AuBS2 (Cc) was studied in DFT-r2SCAN, where its volume equals 16.2 Å3/atom.
Within DFT-r2SCAN, InB (P1̄) is found to have a volume of 18.1 Å3/atom.
Fe₂Al₂Si₃ (P6₃/mmc) was studied in DFT-r2SCAN, where its volume equals 12.6 Å3/atom.
InSbSe₃ (R3m) (without spin polarization) was studied in r2SCAN+rVV10, where its volume equals 28.6 Å3/atom.
Within DFT-r2SCAN, MgGaAlO₄ (P4₁22) is found to have a volume of 9.9 Å3/atom.
Within DFT-r2SCAN, InMo3N5 (Pmm2) is found to have a volume of 11.4 Å3/atom.
MoRu₃ (P6₃/mmc) was studied in DFT-r2SCAN, where its volume equals 14.0 Å3/atom.
Within r2SCAN+rVV10, BaFeTe₃ (Aea2) is found to have a volume of 32.6 Å3/atom.
Within r2SCAN+rVV10, Ni₃AgAs₃ (Imma) is found to have a volume of 14.6 Å3/atom.
Within r2SCAN+rVV10, WTe (P6₃/m) (without spin polarization) is found to have a volume of 27.3 Å3/atom.
Within r2SCAN+rVV10, K7Mg3Os2Nb2O12F9 (P4/nmm) is found to have a volume of 12.3 Å3/atom.
BaAu₃GaS₄ (P1̄) was studied in DFT-r2SCAN, where its volume equals 26.0 Å3/atom.